DFT results

Within r2SCAN+rVV10, TaSb₃S₈ [R3̄m] (remark: without LO-TO splitting) is found to have a top zone-centre optical mode of 357 cm⁻¹.

Within DFT (r2SCAN), SrMnSn [P4/nmm] (remark: without LO-TO splitting) is found to have a top zone-centre optical mode of 190 cm⁻¹.

SrCuScS₃ [Cmcm] was studied in DFT (r2SCAN) (remark: without LO-TO splitting), where its top zone-centre optical mode equals 318 cm⁻¹.

α-PtO₂ [P6₃mc] was studied in r2SCAN+rVV10 (remark: without LO-TO splitting), where its top zone-centre optical mode equals 606 cm⁻¹. Measurements on PtO2 (α, P-3m1) find a highest zone-centre phonon of 560 cm⁻¹ (Eg, highest of Raman-active modes only, Raman scattering).